MoSnF6 in P-1 was studied in HSE06, where its theoretical band gap equals 2.19 eV.